Relaxed structures from a DFT study of these cases:
- Al on Ga's site with added H near the interface of amorphous SiO2 on β-Ga2O3(-201)
- Al on Ga's site near the interface of amorphous SiO2 on β-Ga2O3(-201)

They can include metastable forms and reference structures, such as a clean host or a free molecule. Learned potentials proposed many of the starting structures, and made any amorphous part.

A periodic cell (AlGa59HO156Si33, charge +1), relaxed in r2SCAN:
250
Lattice="10.5862 0 0 0.3246 10.5813 0 0 0 27.0751" pbc="T T T"
Ga 4.103 6.84 0.304
Ga 8.001 0.601 0.378
Ga 10.274 2.895 0.64
Ga 1.767 4.77 0.692
O 9.79 1.113 0.847
O 3.519 5.173 0.862
O 5.827 7.178 0.909
O 8.058 9.402 0.904
O 1.432 3.039 1.139
O 8.973 6.532 1.053
O 2.075 0.34 1.228
Ga 6.383 8.843 1.315
O 10.765 8.89 1.27
O 6.958 1.642 1.434
O 3.042 8.005 1.392
O 4.127 2.388 1.492
O 6.306 4.48 1.475
O 5.146 10.119 1.528
O 9.087 3.853 1.599
O 0.847 5.976 1.708
Ga 4.566 4.098 2.226
Ga 0.16 0.087 2.28
Ga 5.327 1.218 2.347
Ga 7.454 3.241 2.319
Ga 6.594 6.112 2.336
Ga 9.042 8.466 2.277
Ga 2.483 2.102 2.416
Ga 1.484 7.553 2.43
Ga 3.531 9.616 2.411
Ga 9.705 5.462 2.537
O 7.207 8.002 2.983
O 0.798 1.525 3.333
O 1.713 9.319 3.333
O 9.535 10.059 3.277
O 2.994 3.68 3.426
O 5.092 5.683 3.405
O 10.047 7.289 3.421
O 3.497 0.748 3.467
O 5.795 2.877 3.474
O 7.967 5.317 3.462
O 6.368 0.109 3.661
O 8.531 2.29 3.696
O 4.536 8.553 3.691
O 10.72 4.391 3.764
O 2.317 6.549 3.811
Ga 8.041 0.606 4.181
Ga 10.238 2.687 4.21
Ga 1.852 4.825 4.24
Ga 4.049 6.881 4.259
Ga 6.202 9.046 4.259
Ga 1.545 9.426 5.218
Ga 3.423 0.936 5.304
Ga 5.61 3.069 5.275
Ga 7.794 5.215 5.298
Ga 9.946 7.317 5.282
O 5.098 1.405 5.905
O 7.279 3.565 5.917
O 9.473 5.654 5.921
O 1.03 7.781 5.874
O 3.213 9.845 5.861
O 0.061 0.035 6.028
O 6.599 6.402 6.043
O 8.736 8.512 5.992
O 7.894 0.713 6.072
O 2.268 2.138 6.093
O 10.103 2.813 6.095
O 4.462 4.241 6.115
O 1.7 4.917 6.118
O 3.864 7.025 6.114
O 6.022 9.153 6.092
Ga 9.4 10.034 7.037
Ga 6.107 0.357 7.138
Ga 0.71 1.555 7.086
Ga 8.315 2.455 7.086
Ga 2.908 3.655 7.119
Ga 10.52 4.543 7.119
Ga 5.073 5.783 7.091
Ga 2.091 6.671 7.071
Ga 7.224 7.919 7.088
Ga 4.238 8.801 7.1
O 9.508 1.214 8.102
O 3.304 5.42 8.132
O 5.457 7.541 8.1
O 2.699 8.194 8.123
O 7.621 9.664 8.094
O 4.868 10.336 8.139
O 6.785 1.883 8.197
O 1.119 3.312 8.171
O 8.955 3.946 8.199
O 0.563 6.073 8.155
O 1.707 0.493 8.343
O 8.255 6.819 8.299
O 10.404 8.949 8.273
O 3.924 2.612 8.407
O 6.051 4.787 8.445
Ga 9.949 7.266 8.842
Ga 1.515 9.389 8.845
Ga 7.784 5.155 8.922
Ga 3.391 0.933 8.986
Ga 5.604 3.071 8.979
Ga 9.348 1.345 9.935
Ga 3.037 5.535 9.931
Ga 5.3 7.773 9.907
Ga 0.972 3.404 10.039
Ga 7.449 9.788 9.956
O 7.022 8.05 10.449
O 9.148 10.258 10.438
O 0.409 1.77 10.612
O 2.647 3.89 10.627
O 4.675 6.13 10.697
O 1.983 6.794 10.738
O 9.767 7.277 10.702
O 4.173 8.94 10.684
O 1.298 9.432 10.69
O 5.976 0.337 10.805
O 3.151 1.146 10.808
O 7.691 5.242 10.81
O 5.634 3.254 10.851
O 10.384 4.569 10.929
O 8.317 2.299 11.275
H 4.308 6.549 11.587
Al 8.009 7.019 11.603
Ga 10.203 9.171 11.616
Ga 0.483 6.181 11.705
Ga 2.642 8.403 11.72
Ga 1.49 0.706 11.919
Ga 6.44 1.792 11.949
Ga 3.564 2.81 12.028
Ga 8.819 4.134 11.966
Ga 5.866 4.822 11.953
Ga 4.661 10.451 11.965
O 8.627 8.59 12.447
O 6.431 6.489 12.598
O 10.385 0.155 12.665
O 2.936 9.989 12.707
O 4.784 1.584 12.786
O 3.752 7.183 12.824
O 0.729 7.872 12.821
O 1.949 2.308 12.941
O 4.226 4.428 12.878
O 8.973 5.981 12.917
Ga 9.143 1.412 12.953
O 1.453 5.159 13.005
O 6.988 3.71 13.199
O 5.715 9.371 13.176
O 7.494 0.735 13.327
O 9.703 3.113 13.352
Ga 7.5 9.506 13.531
Ga 0.866 3.547 13.744
Ga 3.107 5.69 13.672
Ga 5.459 7.633 13.719
Si 8.441 6.578 14.414
O 7.394 7.844 14.544
Si 0.592 7.893 14.459
Si 7.006 3.874 14.866
O 0.9 9.382 14.948
O 1.716 6.852 15.019
O 9.812 7.225 15.028
O 7.829 5.259 15.165
O 4.742 7.273 15.338
O 0.747 4.21 15.448
O 7.666 2.536 15.506
O 5.517 3.991 15.53
O 9.258 0.382 15.596
O 3.155 5.148 15.673
Si 1.514 5.507 15.965
Si 0.49 10.444 16.096
O 1.137 1.156 16.283
Si 8.1 1.247 16.384
O 3.236 2.774 16.416
Si 4.186 4.073 16.434
Si 4.803 8.036 16.732
O 3.857 9.374 16.832
O 6.847 0.331 16.86
O 6.335 8.475 17.101
Si 2.107 2.008 17.297
O 0.942 5.995 17.359
O 0.505 9.556 17.432
O 8.893 1.709 17.701
O 4.211 7.11 17.94
O 4.467 4.549 17.957
Si 6.73 9.775 17.977
O 8.07 4.14 18.149
O 2.996 1.055 18.223
O 1.282 2.97 18.311
Si 3.785 10.109 18.292
O 9.116 6.428 18.667
Si 8.422 2.727 18.849
Si 4.847 5.909 18.804
O 6.448 6.134 18.777
Si 10.735 6.29 18.752
O 5.346 10.12 18.805
Si 0.975 9.217 18.947
O 7.976 9.51 18.988
Si 7.874 5.464 19.072
O 2.567 9.435 19.149
O 0.714 7.673 19.309
O 7.046 2.199 19.53
Si 0.599 3.455 19.717
O 0.519 5.068 19.719
O 9.691 2.84 19.838
O 10.525 10.116 19.824
Si 8.976 9.796 20.249
O 4.28 5.928 20.317
O 7.874 4.975 20.611
Si 6.91 1.562 21.029
O 1.385 3.063 21.048
O 8.066 0.452 21.084
O 5.456 0.898 21.252
O 9.081 8.561 21.294
O 3.288 10.3 21.717
Si 4.369 5.606 21.927
Si 7.278 4.361 21.996
O 7.305 2.742 22.056
O 5.713 4.734 22.135
Si 4.115 0.828 22.158
O 3.523 2.312 22.185
Si 2.315 3.351 22.337
O 3.005 4.812 22.321
O 0.863 8.807 22.528
Si 9.802 8.671 22.753
Si 2.144 9.792 22.817
O 4.498 6.885 22.916
O 8.248 4.935 23.143
O 1.172 0.599 23.303
O 9.258 10.024 23.486
O 9.296 7.363 23.566
O 4.551 0.508 23.68
O 1.445 3.113 23.712
O 3.047 9.2 24.016
Si 8.253 6.228 24.117
O 6.714 6.638 24.256
Si 0.906 1.737 24.394
Si 5.203 7.181 24.381
Si 4.391 9.898 24.64
O 9.914 1.614 24.749
O 5.509 8.761 24.663
Si 8.986 0.251 24.885
O 8.717 5.795 25.589
O 4.264 6.667 25.58
O 7.669 0.727 25.664
O 1.656 1.442 25.82
O 9.92 9.7 25.9
O 4.072 10.485 26.119
O 0.232 7.228 26.31
O 1.798 9.382 26.336
Si 2.251 0.18 26.665
O 10.711 4.632 26.715
Si 0.365 8.782 26.688
Si 9.781 6.038 26.754

A periodic cell (AlGa59HO156Si33, charge +1), relaxed in r2SCAN:
250
Lattice="10.5862 0 0 0.3246 10.5813 0 0 0 27.0751" pbc="T T T"
Ga 4.103 6.839 0.3
Ga 8.004 0.596 0.373
Ga 10.274 2.889 0.631
Ga 1.767 4.765 0.683
O 9.792 1.107 0.846
O 3.519 5.169 0.851
O 5.829 7.175 0.903
O 8.06 9.397 0.901
O 1.431 3.034 1.132
O 8.979 6.537 1.054
O 2.078 0.334 1.228
Ga 6.385 8.84 1.309
O 10.771 8.885 1.27
O 6.956 1.639 1.423
O 3.043 8 1.392
O 4.125 2.383 1.484
O 6.303 4.476 1.466
O 5.147 10.113 1.528
O 9.086 3.851 1.582
O 0.847 5.97 1.701
Ga 4.564 4.094 2.216
Ga 0.159 0.082 2.279
Ga 5.328 1.215 2.339
Ga 7.454 3.238 2.307
Ga 6.592 6.108 2.328
Ga 9.043 8.458 2.273
Ga 2.483 2.097 2.41
Ga 1.482 7.549 2.425
Ga 3.531 9.613 2.41
Ga 9.707 5.455 2.53
O 7.207 7.998 2.979
O 0.801 1.518 3.33
O 1.715 9.315 3.336
O 9.536 10.051 3.275
O 2.991 3.678 3.415
O 7.968 5.306 3.445
O 5.085 5.681 3.391
O 10.052 7.285 3.422
O 3.498 0.746 3.466
O 5.794 2.872 3.465
O 6.367 0.109 3.656
O 8.534 2.282 3.679
O 4.532 8.551 3.689
O 10.718 4.385 3.755
O 2.311 6.546 3.807
Ga 8.042 0.601 4.174
Ga 10.238 2.68 4.201
Ga 1.85 4.82 4.233
Ga 4.043 6.878 4.249
Ga 6.199 9.045 4.249
Ga 1.551 9.421 5.219
Ga 3.424 0.938 5.301
Ga 5.613 3.061 5.266
Ga 7.799 5.207 5.279
Ga 9.96 7.313 5.283
O 5.098 1.403 5.91
O 7.29 3.551 5.892
O 9.473 5.652 5.912
O 1.039 7.78 5.89
O 3.217 9.848 5.869
O 0.07 0.03 6.032
O 6.603 6.411 5.987
O 8.752 8.515 5.994
O 7.896 0.708 6.065
O 2.273 2.138 6.095
O 10.104 2.805 6.083
O 4.451 4.238 6.08
O 1.691 4.914 6.107
O 3.857 7.027 6.104
O 6.025 9.163 6.083
Ga 5.079 5.77 7.042
Ga 9.404 10.039 7.041
Ga 6.11 0.352 7.136
Ga 0.713 1.556 7.083
Ga 8.316 2.449 7.076
Ga 2.905 3.667 7.114
Ga 10.526 4.541 7.103
Ga 2.101 6.664 7.089
Ga 7.233 7.915 7.055
Ga 4.244 8.802 7.099
O 5.479 7.521 8.034
O 9.508 1.206 8.095
O 3.289 5.413 8.121
O 7.609 9.662 8.098
O 6.793 1.87 8.203
O 1.116 3.309 8.161
O 8.979 3.93 8.193
O 0.556 6.075 8.152
O 2.724 8.195 8.151
O 4.871 10.327 8.165
O 1.715 0.498 8.349
O 6.119 4.742 8.32
O 8.255 6.817 8.283
O 10.408 8.957 8.283
O 3.932 2.627 8.399
Ga 9.944 7.27 8.831
Ga 1.521 9.392 8.842
Ga 7.809 5.141 8.903
Ga 3.4 0.958 8.973
Ga 5.616 3.085 8.965
Ga 5.408 7.462 9.837
Ga 9.321 1.338 9.927
Ga 0.935 3.414 10.021
Ga 3.104 5.517 9.964
Ga 7.38 9.803 9.958
O 7.03 8.041 10.431
O 9.103 10.255 10.428
O 4.816 5.881 10.472
O 0.398 1.761 10.58
O 2.609 3.875 10.622
O 9.784 7.287 10.698
O 1.332 9.416 10.696
O 3.173 1.136 10.81
O 5.636 3.25 10.83
O 7.692 5.268 10.783
O 2.018 6.764 10.777
O 4.327 8.676 10.79
O 5.937 0.346 10.881
O 10.35 4.56 10.932
O 8.309 2.298 11.271
Al 8.004 7.019 11.599
H 4.899 8.576 11.582
Ga 10.186 9.166 11.584
Ga 0.478 6.159 11.687
Ga 5.753 4.923 11.848
Ga 2.593 8.33 11.824
Ga 1.463 0.703 11.872
Ga 6.443 1.875 11.957
Ga 3.514 2.874 12.033
Ga 8.764 4.143 11.981
Ga 4.317 0.066 12.103
O 8.612 8.591 12.434
O 10.368 0.149 12.632
O 6.392 6.53 12.577
O 2.954 10.004 12.659
O 0.725 7.882 12.823
O 4.78 1.711 12.851
O 1.918 2.3 12.928
O 4.188 4.463 12.861
O 8.942 5.995 12.914
Ga 9.125 1.4 12.961
O 1.413 5.157 13.016
O 3.654 7.299 13.039
O 5.664 9.345 13.114
O 6.972 3.732 13.159
O 7.464 0.738 13.33
O 9.677 3.104 13.351
Ga 7.462 9.508 13.488
Ga 3.073 5.709 13.646
Ga 0.835 3.539 13.75
Ga 5.417 7.603 13.776
Si 8.4 6.606 14.4
Si 0.557 7.914 14.466
O 7.348 7.875 14.525
Si 6.976 3.894 14.829
O 0.883 9.409 14.936
O 9.754 7.28 15.013
O 7.788 5.285 15.144
O 1.641 6.864 15.055
O 4.813 7.22 15.432
O 7.64 2.564 15.488
O 5.487 4.009 15.491
O 0.719 4.199 15.453
O 9.256 0.426 15.575
O 3.12 5.169 15.652
Si 1.479 5.504 15.966
Si 0.48 10.472 16.088
O 1.137 1.176 16.279
Si 8.093 1.283 16.369
O 3.224 2.805 16.406
Si 4.168 4.109 16.409
Si 4.838 8.043 16.785
O 3.895 9.389 16.828
O 6.85 0.358 16.858
O 6.368 8.493 17.143
Si 2.104 2.033 17.292
O 0.917 5.963 17.375
O 0.491 9.581 17.423
O 8.894 1.744 17.681
O 4.461 4.591 17.928
O 4.218 7.161 18.01
Si 6.745 9.814 17.991
O 3.007 1.08 18.204
O 8.066 4.157 18.163
O 1.283 2.987 18.318
Si 3.798 10.136 18.283
O 9.112 6.445 18.695
Si 8.425 2.74 18.849
Si 4.845 5.921 18.821
O 6.445 6.142 18.798
Si 10.732 6.297 18.767
O 5.355 10.16 18.809
Si 0.981 9.236 18.933
O 7.993 9.556 18.998
Si 7.872 5.477 19.092
O 2.572 9.463 19.128
O 0.726 7.689 19.289
O 7.058 2.195 19.536
Si 0.6 3.469 19.725
O 0.516 5.083 19.745
O 9.694 2.848 19.838
O 10.543 10.132 19.826
O 4.277 5.899 20.331
Si 8.997 9.817 20.259
O 7.871 4.982 20.629
Si 6.925 1.565 21.039
O 8.092 0.466 21.105
O 1.384 3.071 21.055
O 5.474 0.892 21.265
O 9.098 8.569 21.29
O 3.301 10.296 21.717
Si 4.371 5.599 21.943
Si 7.28 4.362 22.013
O 7.31 2.745 22.066
Si 4.125 0.829 22.158
O 3.529 2.311 22.169
O 5.716 4.732 22.163
Si 2.32 3.348 22.341
O 3.009 4.81 22.346
O 0.877 8.801 22.527
Si 9.815 8.668 22.751
Si 2.155 9.789 22.815
O 4.502 6.891 22.916
O 8.255 4.931 23.157
O 1.177 0.595 23.3
O 9.272 10.018 23.487
O 9.307 7.359 23.56
O 4.549 0.521 23.687
O 1.455 3.105 23.717
O 3.056 9.202 24.019
Si 8.259 6.232 24.119
O 6.721 6.647 24.251
Si 0.913 1.73 24.394
Si 5.211 7.189 24.379
Si 4.398 9.903 24.642
O 5.519 8.769 24.659
O 9.921 1.609 24.753
Si 8.993 0.246 24.885
O 8.717 5.806 25.594
O 4.27 6.675 25.576
O 7.673 0.721 25.659
O 1.663 1.435 25.82
O 9.925 9.696 25.903
O 4.08 10.482 26.124
O 0.241 7.225 26.309
O 1.805 9.377 26.336
Si 2.257 0.175 26.666
O 10.713 4.631 26.707
Si 0.372 8.779 26.688
Si 9.787 6.039 26.754

A periodic cell (AlGa59HO156Si33, charge +1), relaxed in r2SCAN:
250
Lattice="10.5862 0 0 0.3246 10.5813 0 0 0 27.0751" pbc="T T T"
Ga 4.102 6.837 0.307
Ga 7.998 0.597 0.377
Ga 10.271 2.892 0.641
Ga 1.766 4.766 0.693
O 9.788 1.109 0.844
O 3.518 5.169 0.862
O 5.826 7.174 0.91
O 8.056 9.398 0.905
O 1.43 3.034 1.138
O 8.973 6.531 1.054
O 2.073 0.335 1.227
Ga 6.381 8.84 1.318
O 10.764 8.888 1.269
O 6.954 1.639 1.433
O 3.04 8.002 1.392
O 4.124 2.385 1.492
O 6.303 4.478 1.476
O 5.143 10.115 1.528
O 9.085 3.852 1.597
O 0.845 5.973 1.707
Ga 4.564 4.094 2.228
Ga 0.159 0.083 2.278
Ga 5.324 1.214 2.347
Ga 7.451 3.239 2.318
Ga 6.592 6.109 2.338
Ga 9.042 8.462 2.276
Ga 2.481 2.098 2.417
Ga 1.485 7.548 2.432
Ga 3.53 9.611 2.414
Ga 9.704 5.46 2.538
O 7.207 7.999 2.984
O 0.796 1.521 3.331
O 1.714 9.315 3.334
O 9.534 10.056 3.274
O 2.991 3.678 3.425
O 5.09 5.68 3.407
O 10.049 7.287 3.422
O 3.494 0.743 3.469
O 5.792 2.874 3.474
O 7.966 5.315 3.462
O 6.365 0.104 3.66
O 8.53 2.287 3.689
O 4.536 8.547 3.692
O 0.134 4.389 3.762
O 2.319 6.546 3.813
Ga 8.039 0.603 4.174
Ga 10.236 2.685 4.205
Ga 1.852 4.822 4.243
Ga 4.05 6.877 4.268
Ga 6.201 9.041 4.263
Ga 1.551 9.417 5.219
Ga 3.423 0.931 5.308
Ga 5.607 3.07 5.275
Ga 7.79 5.215 5.298
Ga 9.947 7.314 5.285
O 5.098 1.405 5.905
O 7.282 3.559 5.909
O 9.471 5.652 5.92
O 1.031 7.776 5.88
O 3.217 9.841 5.87
O 0.065 0.029 6.027
O 6.595 6.402 6.039
O 8.731 8.507 5.989
O 7.894 0.711 6.065
O 2.27 2.14 6.089
O 10.103 2.811 6.089
O 4.458 4.243 6.11
O 1.697 4.916 6.119
O 3.863 7.025 6.122
O 6.021 9.154 6.095
Ga 9.394 10.032 7.024
Ga 6.104 0.353 7.136
Ga 0.71 1.559 7.075
Ga 8.315 2.452 7.082
Ga 2.909 3.658 7.121
Ga 10.521 4.543 7.118
Ga 5.07 5.782 7.099
Ga 2.094 6.664 7.086
Ga 7.217 7.915 7.092
Ga 4.244 8.795 7.118
O 9.511 1.21 8.094
O 3.302 5.414 8.139
O 5.463 7.537 8.111
O 2.695 8.196 8.127
O 7.619 9.662 8.093
O 4.867 10.339 8.142
O 6.791 1.871 8.197
O 1.121 3.313 8.169
O 8.963 3.939 8.199
O 0.559 6.074 8.156
O 1.705 0.504 8.336
O 8.255 6.816 8.299
O 10.39 8.95 8.265
O 3.924 2.612 8.408
O 6.076 4.756 8.405
Ga 9.946 7.266 8.838
Ga 1.502 9.401 8.805
Ga 7.79 5.149 8.915
Ga 3.389 0.935 8.984
Ga 5.609 3.061 8.973
Ga 9.355 1.344 9.923
Ga 5.327 7.674 9.947
Ga 0.982 3.411 10.034
Ga 3.135 5.515 9.967
Ga 7.439 9.785 9.952
O 9.142 10.262 10.442
O 7.047 8.046 10.461
O 0.413 1.776 10.612
O 2.656 3.878 10.64
O 4.766 6.042 10.654
O 9.791 7.282 10.703
O 4.218 8.893 10.709
O 1.29 9.435 10.654
O 5.985 0.328 10.834
O 3.156 1.126 10.809
O 5.63 3.239 10.845
O 7.697 5.25 10.804
O 2.039 6.778 10.76
O 10.395 4.571 10.933
O 8.327 2.303 11.262
Al 8.032 7.018 11.606
Ga 2.625 8.43 11.64
Ga 10.208 9.171 11.601
Ga 0.514 6.173 11.695
Ga 1.503 0.711 11.916
Ga 5.828 4.878 11.869
Ga 6.439 1.814 11.96
Ga 3.575 2.802 12.029
Ga 8.812 4.137 11.963
H 4.177 6.732 12.031
Ga 4.683 10.428 11.971
O 8.652 8.583 12.466
O 6.46 6.493 12.624
O 10.399 0.149 12.656
O 2.94 9.962 12.689
O 4.783 1.571 12.794
O 0.755 7.866 12.81
Ga 9.159 1.417 12.914
O 4.237 4.423 12.89
O 8.993 5.975 12.912
O 3.788 7.159 12.855
O 1.957 2.299 12.951
O 1.469 5.151 13.012
O 6.984 3.705 13.174
O 5.738 9.364 13.22
O 7.514 0.75 13.324
O 9.706 3.113 13.346
Ga 7.531 9.53 13.522
Ga 0.865 3.539 13.74
Ga 3.116 5.632 13.726
Ga 5.589 7.628 13.808
Si 8.472 6.556 14.412
Si 0.617 7.881 14.446
O 7.442 7.842 14.572
Si 7.005 3.86 14.839
O 0.906 9.37 14.946
O 1.75 6.842 15.01
O 9.85 7.191 15.023
O 7.835 5.244 15.15
O 4.729 7.262 15.345
O 0.752 4.208 15.447
O 7.66 2.525 15.495
O 5.52 3.985 15.525
O 9.252 0.36 15.599
O 3.159 5.132 15.695
Si 1.513 5.505 15.97
Si 0.488 10.431 16.093
O 1.132 1.147 16.277
Si 8.095 1.237 16.374
O 3.244 2.754 16.415
Si 4.199 4.049 16.442
Si 4.787 8.023 16.746
O 3.839 9.356 16.841
O 6.841 0.32 16.852
O 6.32 8.466 17.1
Si 2.102 1.997 17.291
O 0.934 6.008 17.354
O 0.512 9.544 17.43
O 8.885 1.705 17.691
O 4.198 7.085 17.943
O 4.479 4.525 17.963
Si 6.723 9.769 17.972
O 8.064 4.136 18.148
O 2.982 1.043 18.225
O 1.281 2.968 18.301
Si 3.775 10.099 18.299
O 9.109 6.424 18.666
Si 8.417 2.72 18.842
Si 4.846 5.891 18.81
O 6.444 6.13 18.78
Si 10.727 6.288 18.752
O 5.339 10.114 18.8
Si 0.97 9.21 18.95
O 7.968 9.501 18.983
Si 7.869 5.458 19.074
O 2.563 9.424 19.16
O 0.706 7.668 19.316
O 7.041 2.192 19.525
Si 0.596 3.447 19.709
O 0.514 5.06 19.708
O 9.688 2.831 19.828
O 10.516 10.113 19.817
Si 8.968 9.789 20.245
O 4.277 5.912 20.32
O 7.87 4.969 20.613
Si 6.904 1.556 21.025
O 1.381 3.059 21.04
O 8.058 0.443 21.078
O 5.449 0.893 21.247
O 9.076 8.554 21.29
O 3.284 10.292 21.714
Si 4.365 5.595 21.932
Si 7.275 4.353 21.999
O 7.303 2.734 22.052
O 5.71 4.724 22.139
Si 4.11 0.821 22.155
O 3.515 2.304 22.18
Si 2.308 3.342 22.334
O 3 4.803 22.324
O 0.859 8.8 22.524
Si 9.797 8.665 22.75
Si 2.14 9.784 22.815
O 4.495 6.876 22.918
O 8.245 4.926 23.145
O 1.169 0.591 23.302
O 9.252 10.017 23.482
O 9.292 7.355 23.561
O 4.548 0.502 23.676
O 1.437 3.105 23.707
O 3.045 9.193 24.014
Si 8.25 6.221 24.118
O 6.711 6.63 24.256
Si 0.901 1.73 24.392
Si 5.201 7.175 24.383
Si 4.388 9.892 24.638
O 9.909 1.605 24.746
O 5.506 8.756 24.659
Si 8.981 0.243 24.884
O 8.717 5.792 25.59
O 4.261 6.664 25.581
O 7.665 0.718 25.663
O 1.653 1.437 25.817
O 9.917 9.69 25.896
O 4.069 10.48 26.116
O 0.232 7.224 26.309
O 1.795 9.379 26.334
Si 2.249 0.176 26.665
O 10.71 4.628 26.715
Si 0.364 8.778 26.688
Si 9.781 6.035 26.756
